First-principles data

[r²SCAN+rVV10] P63/mmc CrSb(10-11) on I4/mcm Hf2Si(101): work of separation = 2.71 J/m², shortest distance across = 2.37 Å, contact potential = 0.14 eV
[r²SCAN+rVV10] cubic SnF3 (111) covered by cubic Cs2PtCl6 (111): work of separation = 0.21 J/m², shortest distance across = 2.92 Å, interface dipole = -0.69 eV
[r²SCAN+rVV10] Zr(0001) on KBr(001) (rock salt structure) (remark: this method failed a lab check: a work of adhesion's change between two substrates): work of separation = 0.53 J/m², work of adhesion (at most twice the metal's surface energy) = 0.53 J/m², contact angle = 137 degrees
[r²SCAN+rVV10] tetragonal In (101) covered by orthorhombic YGe3 (010): work of separation = 1.65 J/m², shortest distance across = 3.11 Å, contact potential = -1.30 eV
[r²SCAN+rVV10] monoclinic InGa3N4 (010) [wurtzite (11-20)] covered by tetragonal Cu2ZnGeSe4 (001): work of separation = 1.12 J/m², shortest distance across = 1.94 Å, interface dipole = -0.46 eV
[r²SCAN+rVV10] P-3m1 Ba3MgNb2O9(01-11) on P42/mnm GeO2(100): work of separation = 1.24 J/m², shortest distance across = 1.87 Å, interface dipole = -2.50 eV
[r²SCAN+rVV10] Fm-3m Ac(111) on P63/mmc Ru(0001): work of separation = 3.31 J/m², shortest distance across = 2.76 Å, contact potential = -2.01 eV
[r²SCAN+rVV10] orthorhombic AlTaO4 (010) covered by tetragonal Mo5Si3 (110) (remark: this method failed a lab check: work of separation): work of separation = 1.60 J/m²
[r²SCAN+rVV10] tetragonal CuBSe2 (101) covered by cubic ScSb (100) (remark: this method failed a lab check: work of separation): work of separation = 0.84 J/m²
[r²SCAN+rVV10] orthorhombic CrB4 (101) covered by hexagonal Pt2Si3 (10-10): work of separation = 2.60 J/m², shortest distance across = 2.09 Å, contact potential = -0.39 eV
[r²SCAN+rVV10] triclinic HfZrO4 (001) [baddeleyite (001)] covered by rhombohedral Ti2O3 (01-12) (remark: this method failed a lab check: work of separation): work of separation = 2.48 J/m²
[r²SCAN+rVV10] rhombohedral TeO3 (11-20) covered by tetragonal Gd2BiO2 (101) (remark: this method failed a lab check: work of separation): work of separation = 3.34 J/m²
[r²SCAN+rVV10] hexagonal MgTe (10-10) covered by tetragonal Ba2OTe (001): work of separation = 0.39 J/m², shortest distance across = 2.92 Å, interface dipole = -1.50 eV
[r²SCAN+rVV10] cubic GeTe (100) covered by cubic BaZrO3 (100): work of separation = 0.60 J/m², shortest distance across = 3.17 Å, interface dipole = 0.40 eV
[r²SCAN+rVV10] I4/mmm MoSi2(001) on Fm-3m GeTe(100) (remark: this method failed a lab check: work of separation): work of separation = 1.41 J/m²
[r²SCAN+rVV10] cubic CuAu3 (110) covered by orthorhombic SrSn (010): work of separation = 1.94 J/m², shortest distance across = 2.64 Å, contact potential = -3.01 eV